{"compound": "Co₂Al₂Si", "space_group": "P-3m1", "system": "cadmium on the aluminum site, 1-in-12 replacement", "method": "mBEEF", "remark": "doubtful: it includes the strain energy of another functional's geometry", "substitution energy [eV]": 2.00}